Computed values

DFT-r2SCAN predicts that an O atom (bonded to 1 In, 2 Ga and 1 Zn; 3.50 Å from the defect) at interstitial H (charge +1; as a hydroxyl; nearest metals In at 2.5 Å, In at 2.7 Å, Ga at 2.7 Å, Ga at 2.9 Å and In at 3.1 Å) in InGaZnO4 in the amorphous phase (remark: not checked against measurements; a learned potential made the glass; without the cell's charged background, about 0.2 eV higher per unit of positive charge; with the core hole its sign may differ) has an initial-state O 1s binding energy relative to the average for oxygen in the defect-free film of 0.47 eV and an initial-state contribution to the O 1s binding energy shift, referenced to the same atom with no defect present of -0.01 eV.